r2SCAN+rVV10 run on 2×1-reconstructed Si(001) with all other surface sites terminated by H, reaction CH3* + H* → CH4(g) (recombinative desorption) at facing atoms of two dimer rows (Si-CH3 and Si-H), calculated in a cell of 2.36 square nanometers finished: saddle-point distance R(C···H) of the bond formed in the reaction = 1.38 angstrom, TS bond length of the scissile Si-C bond = 2.60 angstrom, TS bond length of the scissile Si-H bond = 1.78 angstrom, lower bound on the magnitude of the TS imaginary frequency = 955 1/cm
harmonic transition-state theory on r2SCAN+rVV10//rev-vdW-DF2 run on reaction Rh(cod)(Cp)* + O* → Rh(cod)* + cyclo[CH(O)CHCHCHCH]* on Rh(211) precovered with 7.9 O per nm², 1.78 nm² cell, cod: 1,5-cyclooctadiene (remark: the same calculation in rev-vdW-DF2 missed its lab check on clean surfaces' barriers; the surface itself rearranges; the layer rearranges into a higher form than its reference, and a lower one may exist; an adsorbate's ring lies on the surface, and has nearly left its metal; the barrier may be too high, as the path starts above the reactants' lowest state; the barrier may be too low, as DFT didn't follow the whole path; DFT didn't follow the whole path; the slab's lower magnetic state isn't used; may be too fast, as any rise to the separated fragments isn't counted) finished: log10 k_fwd (s⁻¹ per site, unit coverages) at 200 °C = -7.5, log10 k_fwd (s⁻¹ per site, unit coverages) at 300 °C = -3.7, log10 k_fwd (s⁻¹ per site, unit coverages) at 400 °C = -1.1
DFT (r2SCAN) run on α-quartz silicon(IV) oxide, (Ge_Si + Na_i) complex, net spin moment: 0 μB for charge +1, 1 μB for charge 0, metastable defect configuration for charge +1 (remark: one charge is never the lowest (negative U); one vibration describes it poorly; from an extrapolated curve; such values missed their lab check) finished: mean number of phonons emitted (Huang–Rhys factor) on relaxing in charge state 0 from the charge +1 geometry = 99
rev-vdW-DF2//r2SCAN+rVV10 run on clean (001) facet of m-ZrO2, etch step Br2(g) → Br (on 1 O) + Br (on 2 Zr), with the surface's O-Zr and Zr-O formed, and O-Zr and Zr-O parted (Br2 breaking its Br-Br bond), simulation cell with a 1.07 nm² cross-section parallel to the surface (remark: not checked against measurements; a higher saddle may lie on the way; the saddle covers only a later part of the step; the saddle may be that of another motion; the surface is metastable, as it has a lower form) finished: reaction barrier with respect to the path's starting point = 0.50 eV, saddle-point energy relative to the separated reactants = -1.03 eV
ωB97X-D3(BJ) run on product complex of the gas-phase protolysis Rh(cod)Cp + PH3 → Rh(PH2)(cod) + CpH, singlet; cod: 1,5-cyclooctadiene finished: d(Rh–C) for the bond broken by the reaction = 2.14 angstrom, MBO of the Rh–C bond that breaks in the reaction = 2.32, d(H–P) for the bond broken by the reaction = 2.52 angstrom, MBO of the H–P bond that breaks in the reaction = 0.00, r_Rh–P (bond formed during the reaction) = 2.42 angstrom, Mayer bond index of the Rh-P bond that the reaction creates = 0.85
hybrid DFT (HSE06) run on alpha-quartz germanium(IV) oxide, (Al_Ge + V_O) complex, charge 0, spin 1/2, about C1 symmetry, nucleus: Al with 4 O at 1.69 to 1.97 Å, part of the defect, 4.35 Å from the atom with the most spin (remark: the isotropic part lacks core polarization) finished: ²⁷Al Fermi contact coupling A_iso = -0.23 MHz, ²⁷Al dipolar hyperfine coupling b (A_∥ = a_iso + 2b) = 0.30 MHz
PBEsol on r2SCAN geometries run on tungsten silicide (space group I4/mmm), Be diffusion via vacancies, replacing silicon, with a silicon-site vacancy as its partner (remark: the same calculation in r2SCAN missed its lab check; may not be converged with the cell's size) finished: extrinsic diffusion activation energy (fixed vacancy concentration) = 1.05 eV
r2SCAN+rVV10 run on GaAs(110)-supported Fe_3 cluster (bare support), minimum-energy surface-parallel geometry (remark: its magnetic state differs between methods) finished: d_min(Fe-Fe) in the cluster = 2.38 angstrom, shortest bond length to surface As = 2.44 angstrom, sum of the Bader charges of the cluster atoms = 1.32 e, Σm_Hirshfeld over the cluster atoms (spin only) = 9.1 Bohr magnetons, cluster/support interaction energy with the isolated cluster kept at its adsorbed geometry (positive for attraction) = 5.98 eV
harmonic transition-state theory on r2SCAN+rVV10//rev-vdW-DF2 run on CH3CNC(CH2)CH2* → CH3CNC(CH)CH2* + H* on Al/Cu-terminated θ-CuAl2(101) (remark: the same calculation in rev-vdW-DF2 missed its lab check on barriers; the surface itself rearranges) finished: lg(k_fwd/s⁻¹) at 200 °C = -2.3, lg(k_fwd/s⁻¹) at 300 °C = 0.3, lg(k_fwd/s⁻¹) at 400 °C = 2.2, common logarithm of the rate constant of the back reaction in s⁻¹ per site, at 300 °C and unit coverages = 4.6
DFT (r2SCAN) run on amorphous Ga-Zn oxide (Ga:Zn = 1:1), Ga atom (bonded to 4 O; 2.88 Å from the defect) at an O vacancy holding one H (charge +1; as H on metal; the missing O was bonded to 1 Ga and 2 Zn; nearest metals Zn at 2.0 Å, Ga at 2.1 Å, Zn at 2.3 Å, Ga at 2.9 Å and Ga at 3.2 Å) (remark: such values missed their lab check; a learned potential made the glass) finished: nuclear quadrupole coupling constant C_Q of ⁷¹Ga = 22.5 MHz, η_Q = 0.40
DFT (r2SCAN) run on amorphous indium zinc oxide with an atomic In:Zn ratio of 1:1, O atom (bonded to 4 In at 2.11 to 2.27 Å) (the higher in coupling of 2 such), quenched, defect-free, sample ID 6 (remark: such values missed their lab check; a learned potential made the glass) finished: oxygen-17 quadrupolar coupling C_Q = 1.94 MHz, η_Q = 0.62
DFT-PBEsol run on elemental ruthenium (space group P63/mmc), adsorbed atomic I on the (0001) surface, unreconstructed, with the A step (close-packed, with a square microfacet), on the vicinal (01-19) surface with terraces 10.5 Å wide on average, between A and B steps in turn, one I per 8.1 Å of step, with I at the step, bonded to 1 Ru of the step's foot, 2 Ru of the terrace and 1 Ru of the step's edge (remark: not checked against measurements; on a coarse k-mesh; may be a saddle) finished: energy above the most favorable binding site at the step = 0.22 eV
binary-encounter-Bethe (BEB) theory on G0W0 levels//ωB97X-D3(BJ) run on gaseous RhMeF, name: fluoro(methyl)rhodium (remark: not checked against measurements) finished: total ionisation cross section σ_ion for 10 eV electrons = 0.131 Å², total ionisation cross section σ_ion for 12 eV electrons = 0.739 Å², total ionisation cross section σ_ion for 15 eV electrons = 2.01 Å², total ionisation cross section σ_ion for 20 eV electrons = 4.46 Å², total ionisation cross section σ_ion for 30 eV electrons = 7.70 Å², total ionisation cross section σ_ion for 50 eV electrons = 10.4 Å²
PBEsol on HSE06 geometries run on 2H-aluminium nitride, (S_N + V_N) complex, charge +1, spin 1/2, about C1 symmetry, nucleus: Al with 3 N at 1.88 to 1.90 Å, 2.67 Å from the atom with the most spin (remark: the isotropic part lacks core polarization) finished: ²⁷Al Fermi contact coupling A_iso = 119 MHz, ²⁷Al dipolar hyperfine coupling b (A_∥ = a_iso + 2b) = 13.5 MHz
LAK + Landauer transport run on B substituting for Si at the (111) twin boundary in MnP-type NiSi, 0.88 solute atoms per nm² (remark: the same calculation in r2SCAN missed its lab check on pure metals' clean boundaries; may not be converged) finished: segregation-induced change in GB specific resistance = 0 fΩ m², RA = 1.63 fΩ m², electron reflection coefficient R (mean) = 49.7 %, Landauer conductance per unit cross-sectional area = 0.3056 ×10¹⁵ S/m²
hybrid DFT (HSE06) run on beta-Ga2O3 (space group C2/m), Ca on Ga's site next to Ti on Ga's site, charge +1, spin 1/2, on the Ga site with 6 O at a mean 2.00 Å and the Ga site with 6 O at a mean 2.00 Å, about C1 symmetry, nucleus: Ga with 4 O at 1.80 to 1.91 Å, 1.91 Å from the atom with the most spin (remark: the isotropic part lacks core polarization) finished: gallium-69 hyperfine parameter along the principal axis of weakest coupling = -69.4 MHz, ⁶⁹Ga principal hyperfine coupling constant (second largest in magnitude) = -74.1 MHz, ⁶⁹Ga principal hyperfine coupling constant (largest in magnitude) = -76.3 MHz
DD-r2SCAN run on BN (space group F-43m), interstitial B, net spin 0 μB at charge +3 and 1 μB at charge +2 (remark: one charge is never the lowest (negative U); one vibration describes it poorly; other motions may carry the capture; from an extrapolated curve; such barriers missed their lab check, and real ones can be far lower) finished: non-radiative hole-capture barrier by Marcus theory, starting from charge state +2 = 0.07 eV
DD-r2SCAN run on polar orthorhombic hafnium(IV) oxide (space group Pca21), (Sr_Hf + V_O) complex, energetically preferred configuration in each charge state (remark: not checked against measurements) finished: relaxation volume in charge state 0 = 8.8 Å³, biaxial strain coefficient of the formation energy, (001) plane, tensile strain positive, charge state q = 0 = -118 meV/%, ∂E_form/∂ε for [100] uniaxial loading with free lateral relaxation, tensile strain positive, charge 0 = -62 meV/%
PBEsol + Landauer transport run on Zn on the Sc site at the Σ5 (310)[001] symmetric tilt grain boundary of L1_2 Al3Sc, with 0.95 solute atoms per square nanometre (remark: the same calculation in r2SCAN missed its lab check on pure metals' clean boundaries; may not be converged) finished: segregation-induced change in GB specific resistance = -0.040 fΩ m², RA = 1.72 fΩ m², electron reflection coefficient R (mean) = 50.0 %, Landauer conductance per unit cross-sectional area = 0.2908 ×10¹⁵ S/m²
hybrid DFT (HSE06) run on near-interface Si-O bond (regular, non-defective) in the SiO2/Si0.5Ge0.5(001) stack, Si0.5Ge0.5 strained to Si, 0.8 Å into the amorphous SiO2 from interface 1, total charge 0, reaction: among the atoms of Si-O + H2O, a step that breaks O-H and forms Si-O, Si-O and O-H (remark: one path at one site in one model; a more direct path may be much lower; not checked against measurements) finished: forward energy barrier = 2.18 eV, E_a,rev = 0.85 eV
HSE06 ΔSCF on r2SCAN geometries run on HfZrO4 (space group Pc), Sr on Hf's site next to Y on Zr's site, polar orthorhombic phase, Hf and Zr in alternate (001) planes, charge -1, atom: Y with 8 O at 2.11 to 3.06 Å, part of the defect (remark: such values missed their lab check, which had only other elements) finished: ΔE_B(Y 3d) relative to Y_Hf (q = -1) = 0.17 eV
binary-encounter-Bethe (BEB) theory on G0W0 levels//ωB97X-D3(BJ) run on gaseous Ir(MeCp)(C2H4)2, name: bis(ethylene)(methylcyclopentadienyl)iridium (remark: not checked against measurements) finished: ⟨σ_ion v⟩ for Maxwellian electrons at kT_e = 2 eV = 2.1e-15 m³/s, ⟨σ_ion v⟩ for Maxwellian electrons at kT_e = 3 eV = 1.2e-14 m³/s, ⟨σ_ion v⟩ for Maxwellian electrons at kT_e = 5 eV = 6.3e-14 m³/s, ⟨σ_ion v⟩ for Maxwellian electrons at kT_e = 10 eV = 2.8e-13 m³/s
B3LYP-D4/C-PCM run on second transition state in the aqueous cleavage of the Ge-Si bond of Ge(OH)2-Si on an edge of a ten-atom cage cut from silicon and capped with H, as on a (100) face, with Si elsewhere (a cluster model of SiGe) by water, 3 further explicit waters, in pure water, direct path with no adduct; at this point: H transfer finished: Ge–Si distance to the leaving group = 5.671 angstrom, imaginary frequency (absolute value) = 778 1/cm
rev-vdW-DF2 on r2SCAN+rVV10 geometries run on TiO2 with an amorphous structure, reaction Ti-O + H2S → Ti-SH + H-O of one molecule with one Ti-O bond, breaking one 2.08 Å bond picked so that both TS and product lie low in energy, where the target Ti has 5 bonds to O and the outgoing O has 2 to Ti meeting at 143° (remark: barely checked against measurements; a learned potential made the glass; other bonds change too; probably about 0.2 eV too low, to judge by coupled cluster on molecules; the search is unsure in glasses with a metal; includes the molecule's move from another atom, where it may react more easily; the attacked bond doesn't fully break) finished: activation energy relative to the molecule's lowest-energy state next to the bond = 0.40 eV